First-principles data

- wurtzite MgSe: r²SCAN net moment 0.0 μB per atom